Computed values

Q: What does HSE06 give for K2SrZn2O4 (Pnna)?
A: The calculated Eg is 3.76 eV.